DFT results

Formula	Space group	System	Functional	Remark	Result
a-InGaZnO4 (low density, 5.53 g/cc)	-	O atom (neighbours Ga at 1.82 Å (which has 4 O), Zn at 1.94 Å (4 O), In at 2.13 Å (4 O); 2.93 Å from the defect) at an O vacancy holding one H (charge -1; as H on metal; the missing O was bonded to 1 In and 2 Ga; nearest metals Ga at 1.6 Å, In at 2.1 Å, Ga at 2.5 Å, Zn at 3.4 Å and In at 3.5 Å)	r2SCAN ΔSCF	not checked against measurements; a learned potential made the glass; metals trap two of the electrons, and in HSE06 such forms are almost never as stable as charge +1; includes a lasting rearrangement of the glass; without the cell's charged background, about 0.2 eV higher per unit of positive charge	core-electron binding energy shift ΔCEBE of O 1s from the O mean in the defect-free film 0.04 eV
amorphous SiO2 surface with Si-CH3 species at an areal density of 4.1 nm⁻²	-	O atom (in C2H4O2; bonded to C, and to Si of the surface) of reacted acetic acid (turned into C3H7O2 (with CH3 from the slab, on Si)), coverage 0.69 per nm²	HSE06 ΔSCF on r2SCAN+rVV10 geometries	not checked against measurements; one small patch, and a learned potential made the glass; other products may be lower	O 1s BE shift (reference: O attached to C in AcOH vapor) -1.49 eV
a-In-Zn-O (cation ratio In:Zn = 1:3)	-	O atom (neighbours Zn at 1.84 Å (which has 3 O), Zn at 1.92 Å (4 O), Zn at 2.01 Å (4 O), Zn at 2.12 Å (5 O); 2.83 Å from the defect) at an O vacancy (charge +2; the missing O was bonded to 2 In and 1 Zn; nearest metals In at 2.3 Å, Zn at 2.3 Å, In at 2.7 Å, Zn at 2.8 Å and Zn at 2.9 Å)	r2SCAN ΔSCF	not checked against measurements; a learned potential made the glass; without the cell's charged background, about 0.2 eV higher per unit of positive charge	core-electron binding energy shift ΔCEBE of O 1s from the O mean in the defect-free film 0.26 eV
SiO2 on the polar faces of GaN	-	O atom (bonded to 2 Si at 1.61 to 1.63 Å with an angle of 143°; 4.8 Å from the defect's centre; 3.2 Å into the amorphous SiO2 from the interface at the Ga face (0001) of GaN) at an O vacancy (charge 0; 1.2 Å into the amorphous SiO2 from the interface at the Ga face (0001) of GaN) in a stack	r2SCAN ΔSCF on HSE06 geometries	atoms' shifts narrowly missed their lab check; one small model of the interface	defect-induced shift in the O 1s binding energy of the same atom 0.05 eV
amorphous Al2O3 with an amorphous ZrO2 overlayer	-	O atom (bonded to 3 Al at 1.76 to 1.83 Å; 2.4 Å from the defect's centre; 3.8 Å into the amorphous Al2O3 from the interface) at an O vacancy (charge +2; 3.1 Å into the amorphous Al2O3 from the interface) in a stack	r2SCAN ΔSCF on HSE06 geometries	atoms' shifts narrowly missed their lab check; one small model of the interface; includes a wider rearrangement of the stack; atoms move off their sites; the defect has rebonded away from its first site; includes this model's interface dipole	ΔEB(O 1s) referenced to the average line position inside the a-ZrO2 layer without the defect 1.96 eV
O-covered Mo(110) (0.50 ML, threefold sites, 2×1)	-	O atom (bonded to C, and to 2 Mo of the surface) of intact adsorbed CO2, coverage 0.89 per nm²	r2SCAN ΔSCF on r2SCAN+rVV10 geometries	not checked against measurements	O 1s binding energy shift relative to O bonded to C in gas-phase CO2 (work function of the adsorbate-free surface added) -5.23 eV; initial-state term of ΔEB(O 1s) relative to O attached to C in CO2 gas, after adding the work function Φ of the adsorbate-free surface -0.40 eV; final-state relaxation contribution to the O 1s chemical shift from oxygen bonded to carbon in the free CO2 molecule, vacuum-referenced by adding the adsorbate-free surface's work function -4.83 eV
a-Al2O3 with F coverage of 7.2 nm⁻²	-	O atom (bonded to H and C; donating an H bond to F) of intact adsorbed acetic acid, coverage 0.90 per nm²	r2SCAN ΔSCF on r2SCAN+rVV10 geometries	not checked against measurements; one small patch, and a learned potential made the glass; the surface is metastable, as it has a lower form	XPS chemical shift of O 1s vs. O bonded to H and C in the free AcOH molecule 1.02 eV; initial-state part of the O 1s shift (relative to O bonded to H and C in gaseous AcOH) 2.10 eV; final-state (screening) part of the O 1s shift (relative to O bonded to H and C in gaseous AcOH) -1.08 eV
pristine tungsten (110) substrate	-	O atom (in C5MoO5; bonded to C; one of 3 alike) of the adsorbed product of the step Mo(CO)6 → Mo(CO)5* + CO*, coverage 0.88 per nm²	r2SCAN ΔSCF on r2SCAN+rVV10 geometries	not checked against measurements; the product may have lower forms; a charge-transfer final state, so the main line may lie higher	shift in oxygen 1s binding energy, referred to the vacuum level by adding the adsorbate-free surface's work function, from that of oxygen bonded to carbon in molybdenum hexacarbonyl vapor -2.46 eV; final-state (screening) part of the O 1s shift (relative to O bonded to C in gaseous hexacarbonylmolybdenum, after adding the adsorbate-free surface's work function) -2.25 eV
SiO2 on Si(001) under 1.5% biaxial tension	-	O atom (bonded to 1 H at 1.04 Å and 2 Si at 1.73 Å; bonded to the added H; 4.2 Å into the amorphous SiO2 from the interface) at interstitial H (charge +1; 4.7 Å into the amorphous SiO2 from the interface) in a stack	r2SCAN ΔSCF on HSE06 geometries	atoms' shifts narrowly missed their lab check; one small model of the interface	defect-induced shift in the O 1s binding energy of the same atom 3.15 eV
non-crystalline In–Ga–Zn oxide with [In]:[Ga]:[Zn] = 1:1:4	-	O atom (neighbours Ga at 1.86 Å (which has 4 O), Zn at 1.90 Å (4 O), Zn at 1.96 Å (4 O), Zn at 2.09 Å (5 O)), defect-free, quenched sample 1	HSE06 ΔSCF on r2SCAN geometries	not checked against measurements; a learned potential made the glass	core-electron binding energy shift ΔCEBE of O 1s from the O mean in the defect-free film 0.11 eV
a-Ga-Zn-O (cation ratio Ga:Zn = 1:5)	-	O atom (of those within 4 Å) whose 1s level changes most at an O vacancy (charge +2)	HSE06 ΔSCF on r2SCAN geometries	not checked against measurements; a learned potential made the glass; without the cell's charged background, about 0.2 eV higher per unit of positive charge; some sites include a lasting rearrangement of the glass	O 1s BE shift vs. the defect-free film's O mean (average of 8 sites) 0.48 eV; O 1s core-level shift (CLS) from the mean O 1s BE of the defect-free film, minimum across 8 sites -0.92 eV; O 1s chemical shift with respect to the average O 1s binding energy in the defect-free film, highest of 8 sites 1.34 eV
Al0.25Ga0.75N(0001) with an overlayer of Al2O3	-	O atom (bonded to 3 Al at 1.77 to 2.01 Å; 4.5 Å from the defect's centre; 5.1 Å into the amorphous Al2O3 from the interface at the N face (000-1) of Al0.25Ga0.75N) at an O vacancy (charge +2; 3.2 Å into the amorphous Al2O3 from the interface at the N face (000-1) of Al0.25Ga0.75N) in a stack	HSE06 ΔSCF	atoms' shifts narrowly missed their lab check; one small model of the interface; the glass has partly ordered; includes a wider rearrangement of the stack; atoms move off their sites	ΔEB(O 1s) referenced to the average line position inside the a-Al2O3 layer without the defect -0.31 eV
beta-gallia	-	O–H complex (O_i–H_i), charge -1, atom: O with 1 H at 0.99 Å, 3 Ga at 1.90 to 2.14 Å and 4 O at 2.29 to 2.39 Å, part of the defect	HSE06 ΔSCF on r2SCAN geometries	such values missed their lab check	O 1s XPS chemical shift vs. the mean of all oxygen sites in the defect-free crystal -0.87 eV
Mo(110)/a-Al2O3/Mo(110) stack with 6.2 extra O atoms per nm²	-	O atom (bonded to 2 Al at 1.73 to 1.84 Å and 1 Mg at 1.93 Å; bonded to the added Mg; 3.8 Å into the amorphous Al2O3 from the electrode's outer plane) at Mg on Al's site (2.5 Å into the amorphous Al2O3 from the electrode's outer plane) in a stack	r2SCAN ΔSCF	atoms' shifts narrowly missed their lab check; one small model of the interface; the stack has a lower, rebuilt form	defect-induced shift in the O 1s binding energy of the same atom -0.92 eV
Al2O3 on GaN(0001)	-	O atom (bonded to 3 Al at 1.75 to 2.05 Å; 2.9 Å from the defect's centre; 5.1 Å into the amorphous Al2O3 from the interface at the Ga face (0001) of GaN) at an O vacancy (charge 0; 3.6 Å into the amorphous Al2O3 from the interface at the Ga face (0001) of GaN) in a stack	r2SCAN ΔSCF on HSE06 geometries	atoms' shifts narrowly missed their lab check; one small model of the interface; the glass has partly ordered	ΔEB(O 1s) referenced to the average line position inside the a-Al2O3 layer without the defect -0.82 eV
cubic yttrium(III) oxide	No. 206	interstitial H atom (H_i), charge +1, atom: O with 1 H at 0.99 Å, 4 Y at 2.36 to 2.68 Å and 1 O at 2.74 Å, 1.0 Å from the defect	PBEsol ΔSCF on r2SCAN geometries	such values missed their lab check; r2SCAN's shift here is within 25% of that measured for like bonds	binding-energy shift of the O 1s photoemission peak from its position in the defect-free material 2.56 eV
orthorhombic Hf0.5Zr0.5O2(100)/amorphous SiO2 stack	-	O atom (bonded to 2 Zr at 2.04 to 2.16 Å and 1 Hf at 2.07 Å; 2.4 Å from the defect's centre; 2.9 Å into the orthorhombic Hf0.5Zr0.5O2 from the interface) at an O vacancy (charge 0; 1.8 Å into the orthorhombic Hf0.5Zr0.5O2 from the interface) in a stack	r2SCAN ΔSCF on HSE06 geometries	atoms' shifts narrowly missed their lab check; one small model of the interface; the alloy is an ordered stand-in	core-level O 1s binding-energy shift (relative to the mean line inside the orthorhombic Hf0.5Zr0.5O2 without the defect) -0.32 eV
non-crystalline In–Ga–Zn oxide with [In]:[Ga]:[Zn] = 1:2:1	-	O atom (neighbours Zn at 1.96 Å (which has 4 O), In at 2.10 Å (5 O), Ga at 2.14 Å (5 O), In at 2.16 Å (6 O)), defect-free, quenched sample 2	HSE06 ΔSCF on r2SCAN geometries	not checked against measurements; a learned potential made the glass	core-electron binding energy shift ΔCEBE of O 1s from the O mean in the defect-free film -0.11 eV
non-crystalline In–Ga–Zn oxide with [In]:[Ga]:[Zn] = 2:2:1	-	O atom (neighbours Ga at 1.96 Å (which has 4 O), Zn at 2.01 Å (4 O), Zn at 2.09 Å (4 O), In at 2.14 Å (5 O)), defect-free, quenched sample 5	HSE06 ΔSCF on r2SCAN geometries	not checked against measurements; a learned potential made the glass	core-electron binding energy shift ΔCEBE of O 1s from the O mean in the defect-free film 0.78 eV
non-crystalline In–Ga–Zn oxide with [In]:[Ga]:[Zn] = 4:1:1	-	O atom (neighbours Ga at 1.79 Å (which has 4 O), Zn at 1.90 Å (4 O), In at 2.06 Å (6 O)), defect-free, quenched sample 1	HSE06 ΔSCF on r2SCAN geometries	not checked against measurements; a learned potential made the glass	core-electron binding energy shift ΔCEBE of O 1s from the O mean in the defect-free film 0.45 eV
amorphous In-Ga oxide (In:Ga = 1:1)	-	O atom (neighbours In at 2.17 Å (which has 5 O), In at 2.18 Å (4 O), In at 2.25 Å (6 O), In at 2.51 Å (6 O); 2.57 Å from the defect) at an O vacancy holding one H (charge +1; as H on metal; the missing O was bonded to 3 In; nearest metals In at 2.0 Å, In at 2.1 Å, In at 2.5 Å, Ga at 3.2 Å and In at 3.5 Å)	LAK ΔSCF on r2SCAN geometries	not checked against measurements; a learned potential made the glass; without the cell's charged background, about 0.2 eV higher per unit of positive charge	core-electron binding energy shift ΔCEBE of O 1s from the O mean in the defect-free film 0.08 eV
amorphous In-Ga-Zn oxide (In:Ga:Zn = 1:1:2)	-	O atom (neighbours Ga at 1.87 Å (which has 4 O), In at 2.09 Å (6 O), Zn at 2.12 Å (4 O), In at 2.29 Å (6 O); 3.66 Å from the defect) at interstitial H (charge -1; as H on metal; nearest metals Ga at 1.6 Å, Zn at 2.1 Å, Ga at 2.6 Å, Zn at 2.7 Å and Ga at 3.1 Å)	LAK ΔSCF on r2SCAN geometries	not checked against measurements; a learned potential made the glass; usually not the lowest form at this charge; without the cell's charged background, about 0.2 eV higher per unit of positive charge	core-electron binding energy shift ΔCEBE of O 1s from the O mean in the defect-free film -0.04 eV
NH2/NH-terminated a-Si3N4 (4.3 NH2 nm⁻², 4.3 NH nm⁻²)	-	O atom (bonded to 2 O) of intact adsorbed O3, coverage 0.86 per nm²	r2SCAN ΔSCF on r2SCAN+rVV10 geometries	not checked against measurements; one small patch, and a learned potential made the glass; the surface is metastable, as it has a lower form; at best metastable, as a reacted form is lower; less sure, as electrons probably drifted into a level that the hole pulls down	core-level O 1s binding-energy shift (relative to O bonded to 2 O in gaseous O3) -9.38 eV; final-state (screening) part of the O 1s shift (relative to O bonded to 2 O in gaseous O3) -3.34 eV
non-crystalline In–Ga–Zn oxide with [In]:[Ga]:[Zn] = 1:4:1	-	O atom (neighbours Ga at 1.91 Å (which has 5 O), Ga at 1.98 Å (6 O), In at 2.13 Å (5 O); 2.95 Å from the defect) at an O vacancy holding one H (charge -1; as H on metal; the missing O was bonded to 3 Ga; nearest metals Ga at 1.8 Å, Ga at 2.2 Å, Ga at 2.4 Å, Ga at 2.8 Å and Zn at 3.2 Å)	LAK ΔSCF on r2SCAN geometries	not checked against measurements; a learned potential made the glass; it may ionize in a larger cell; metals trap two of the electrons, and in HSE06 such forms are almost never as stable as charge +1; without the cell's charged background, about 0.2 eV higher per unit of positive charge	core-electron binding energy shift ΔCEBE of O 1s from the O mean in the defect-free film -0.40 eV